{"formula": "BuSH adsorbed on bare β-Mo2N(001)", "case": "intact molecule, surface coverage 0.69 nm^-2", "xc": "rev-vdW-DF2", "remark": "the surface is metastable, as it has a lower form; at best metastable, as a reacted form is lower in r2SCAN+rVV10", "shortest interfacial S-Mo bond, adsorbate S to substrate Mo [angstrom]": 2.51}
{"formula": "SiH2F2 adsorbed on Si-terminated TaSi2(10-12)", "xc": "RPBE//rev-vdW-DF2", "remark": "the same calculation in rev-vdW-DF2 missed its lab check", "adsorption energy (negative values indicate binding) [eV]": -0.13, "E_form (ref. HF(g), SiH4(g), H2(g)) [eV]": -2.34}
{"formula": "a-SiO2 with a surface OH coverage of 4.1 per nm²", "case": "reaction O-[C3H9Si]* + Ru(EtCp)(dmpd) → O-Ru(EtCp)* + [C3H9Si]dmpd (Ru(EtCp)(dmpd) = (2,4-dimethylpentadienyl)(ethylcyclopentadienyl)ruthenium) at a full inhibitor layer of (dimethylamino)trimethylsilane (bound by SiMe3(NMe2) + H* → SiC3H9* + C2H7N; 2.8 per nm²), 1.45 nm² periodic slab, gas held at 10 Pa", "xc": "transition-state theory on ωB97M-V//r2SCAN+rVV10", "remark": "not checked against measurements; from a constrained structure, not a true saddle; one patch of a glass that a learned potential made; the slab has a lower form; with estimated vibrations", "decadic logarithm of the rate coefficient in s⁻¹ for reaction out of the adsorbed state at 250 °C": -25.5}
{"formula": "ordered Hf0.5Zr0.5O2", "sg": "Pc", "case": "complex formed by C replacing O and Sr replacing Hf (CO–SrHf), polar orthorhombic phase, alternating Hf and Zr (001) planes, +4 charge state, 3-fold coordinated O site, C1 symmetry", "xc": "RPBE at r2SCAN's lattice", "remark": "the structure changed as it relaxed", "average C–O bond length over 3 bonds to the defect C [angstrom]": 1.288}
{"formula": "gas-phase reaction B(OMe)3 → B(OMe)2 + OMe", "xc": "a collision-limit estimate on r2SCAN-D4//PBE0-D3(BJ)", "remark": "not checked against measurements", "log10 of an upper bound on the high-pressure rate constant in s⁻¹ at 200 °C": -38.4, "log10 of an upper bound on the high-pressure rate constant in s⁻¹ at 300 °C": -28.3, "log10 of an upper bound on the high-pressure rate constant in s⁻¹ at 400 °C": -21.1}
{"formula": "a Si dangling bond (backed by one Ge, one O and one Si) with added O near the interface of HfO2/SiO2 on Si0.75Ge0.25(001) strained to Si", "case": "0.6 Å into the Si0.75Ge0.25 from interface 1, the upper (001) face of Si0.75Ge0.25 against SiO2", "xc": "HISS", "remark": "one site in one model; the site was built around H, so may be tight; a lower structure may be missing; the passivant also bonds to other atoms; not checked against measurements", "O binding energy at fixed charge state q = -1 (free-atom reference, positive = bound) [eV]": 6.86, "energy cost of removing the bound O as a free atom with EF at mid-gap of Si0.75Ge0.25 [eV]": 6.00, "energy cost of removing the bound O as a free atom with EF at the conduction band edge of Si0.75Ge0.25 [eV]": 6.59}
{"formula": "AuAl", "sg": "P21/m", "case": "Al monovacancy (VAl), 2e Al sublattice, 1st-neighbour Au at 2.59 Å, β = 92°", "xc": "PBEsol + dilute-defect thermodynamics", "remark": "not checked against measurements", "E_f,eff (low T, stoichiometric composition) [eV]": 0.88}
{"formula": "a-HfO2 with a surface OH coverage of 6.7 per nm²", "case": "reaction O-H* + HfCl4 → O-HfCl3* + HCl at a full inhibitor layer of acetic acid (bound by AcOH + OH* → C2H3O2* + H2O; 6.7 per nm²), less one molecule per cell,, slab cell with a surface area of 1.19 nm²", "xc": "r2SCAN+rVV10", "remark": "not checked against measurements; one patch of a glass that a learned potential made", "overall reaction energy, separated reactants to separated products [eV]": -1.11}